1. LaAgAl2Si in I4mm: r2SCAN reflectance at 450 nm 57 %, reflectance at 550 nm 52 %, reflectance at 633 nm 55 %, reflectance at 650 nm 56 %